formula & symmetry & theory & result \\
\hline
orthorhombic Mo1 Nb1 Ta1 Ti1 & Imm2 & DFT-r2SCAN & Mo 4d orbital occupancy per atom 5.4; DOS-weighted average of E − EF over occupied Mo 4d states -1.91 eV \\
cubic Ca1 P3 Pd10 & Fm-3m & DFT-r2SCAN & Pd 4d orbital occupancy per atom 9.2; DOS-weighted average of E − EF over occupied Pd 4d states -3.14 eV; P 3p orbital occupancy per atom 3.5; DOS-weighted average of E − EF over occupied P 3p states -5.37 eV \\
rhombohedral Ca4 F10 Mn1 & R-3m & r2SCAN+U & Mn 3d orbital occupancy per atom 5.1; normalized first moment of the occupied Mn 3d projected density of states about the VBM -1.29 eV; F 2p orbital occupancy per atom 5.8; normalized first moment of the occupied F 2p projected density of states about the VBM -3.39 eV \\
ScMnRu & Imma & DFT-r2SCAN & Sc 3d orbital occupancy per atom 1.8; DOS-weighted average of E − EF over occupied Sc 3d states -1.77 eV; Mn 3d orbital occupancy per atom 5.6; DOS-weighted average of E − EF over occupied Mn 3d states -2.88 eV; Ru 4d orbital occupancy per atom 7.5; DOS-weighted average of E − EF over occupied Ru 4d states -2.41 eV \\
triclinic C16H8BrClF3NO & P-1 & r2SCAN+rVV10 & N 2p orbital occupancy per atom 3.6; normalized first moment of the occupied N 2p projected density of states about the VBM -4.36 eV; Br 4p orbital occupancy per atom 5.0; normalized first moment of the occupied Br 4p projected density of states about the VBM -3.19 eV; Cl 3p orbital occupancy per atom 5.1; normalized first moment of the occupied Cl 3p projected density of states about the VBM -3.78 eV \\
AgAuSn2Se4 & Fmm2 & r2SCAN+rVV10 & Ag 4d orbital occupancy per atom 9.9; DOS-weighted average of E − EF over occupied Ag 4d states -3.90 eV; Au 5d orbital occupancy per atom 9.7; DOS-weighted average of E − EF over occupied Au 5d states -3.47 eV; Sn 5s orbital occupancy per atom 1.6; DOS-weighted average of E − EF over occupied Sn 5s states -7.12 eV \\
orthorhombic La6 Sc1 Zn5 & Cmmm & DFT-r2SCAN & Zn 3d orbital occupancy per atom 9.9; DOS-weighted average of E − EF over occupied Zn 3d states -7.15 eV \\
tetragonal Au3 Cs2 Rb1 & P4/mmm & DFT-r2SCAN & Cs 5p orbital occupancy per atom 6.0; normalized first moment of the occupied Cs 5p projected density of states about the VBM -8.89 eV; Rb 4p orbital occupancy per atom 6.0; normalized first moment of the occupied Rb 4p projected density of states about the VBM -11.30 eV; Au 5d orbital occupancy per atom 9.9; normalized first moment of the occupied Au 5d projected density of states about the VBM -2.46 eV \\
hexagonal Ga2 Pr1 & P6/mmm & DFT-r2SCAN & Pr 5d orbital occupancy per atom 2.0; DOS-weighted average of E − EF over occupied Pr 5d states -1.74 eV; Ga 4s orbital occupancy per atom 1.0; DOS-weighted average of E − EF over occupied Ga 4s states -6.83 eV; Ga 4p orbital occupancy per atom 2.3; DOS-weighted average of E − EF over occupied Ga 4p states -2.40 eV \\
Y2CuGe3 & Fmmm & DFT-r2SCAN & Ge 4p orbital occupancy per atom 3.0; DOS-weighted average of E − EF over occupied Ge 4p states -3.70 eV \\
tetragonal Cs2 Ir1 O4 Rb1 & I-4m2 & DFT-r2SCAN & Cs 5p orbital occupancy per atom 5.9; normalized first moment of the occupied Cs 5p projected density of states about the VBM -8.12 eV; Rb 4p orbital occupancy per atom 6.0; normalized first moment of the occupied Rb 4p projected density of states about the VBM -10.83 eV; Ir 5d orbital occupancy per atom 6.4; normalized first moment of the occupied Ir 5d projected density of states about the VBM -4.11 eV \\
CrTiVO6 & P42nm & r2SCAN+U & Cr 3d orbital occupancy per atom 4.0; normalized first moment of the occupied Cr 3d projected density of states about the VBM -2.53 eV; Ti 3d orbital occupancy per atom 1.9; normalized first moment of the occupied Ti 3d projected density of states about the VBM -4.25 eV; V 3d orbital occupancy per atom 2.8; normalized first moment of the occupied V 3d projected density of states about the VBM -4.65 eV \\
La2NiPdO6 & C2/m & r2SCAN+U & La 5d orbital occupancy per atom 1.1; normalized first moment of the occupied La 5d projected density of states about the VBM -2.86 eV; La 4f orbital occupancy per atom 0.2; normalized first moment of the occupied La 4f projected density of states about the VBM -2.01 eV; Ni 3d orbital occupancy per atom 8.1; normalized first moment of the occupied Ni 3d projected density of states about the VBM -2.83 eV \\
tetragonal Ga1 La2 Sb4 & P-4m2 & r2SCAN+rVV10 & La 5d orbital occupancy per atom 2.2; DOS-weighted average of E − EF over occupied La 5d states -2.96 eV; La 4f orbital occupancy per atom 0.2; DOS-weighted average of E − EF over occupied La 4f states -1.81 eV; Ga 4s orbital occupancy per atom 1.1; DOS-weighted average of E − EF over occupied Ga 4s states -7.75 eV \\
hexagonal Hf5 Si4 & P6_3/mcm & DFT-r2SCAN & Hf 5d orbital occupancy per atom 3.2; DOS-weighted average of E − EF over occupied Hf 5d states -2.37 eV; Si 3p orbital occupancy per atom 2.9; DOS-weighted average of E − EF over occupied Si 3p states -3.08 eV \\
CsLuP2Se7 & C2 & r2SCAN+rVV10 & Cs 5p orbital occupancy per atom 6.0; normalized first moment of the occupied Cs 5p projected density of states about the VBM -7.69 eV; Lu 5d orbital occupancy per atom 1.8; Lu 4f orbital occupancy per atom 14; normalized first moment of the occupied Lu 4f projected density of states about the VBM -4.08 eV; P 3p orbital occupancy per atom 2.9 \\